Computed values

| Compound | Space group | Theory | Result |
|---|---|---|---|
| Mg6CuZn | I4/mmm, No. 139 | optB88-vdW | electronic DOS in a window of about ±0.2 eV centered on the Fermi energy 0.357 states/eV per atom |
| NbMo3 | P42/mmc, No. 131 | r2SCAN+SOC | electronic DOS in a window of about ±0.2 eV centered on the Fermi energy 0.681 states/eV per atom |
| MoSiN2 | P3m1 | OFR2 | electronic DOS in a window of about ±0.2 eV centered on the Fermi energy 0.152 states/eV per atom; average Fermi velocity 1.295 10⁵ m/s |
| IrB3 | P-6m2, No. 187 | WC | electronic DOS in a window of about ±0.2 eV centered on the Fermi energy 0.397 states/eV per atom; average Fermi velocity 5.828 10⁵ m/s |